DFT results

As measured, CrNaO6Si2 (C2/c) has a density of 3.605 g/cm³ (ureyite, X-ray density). We ran r2SCAN+U on kosmochlor (CrNaO6Si2) and found that its ρ_calc is 3.59 g/cm^3.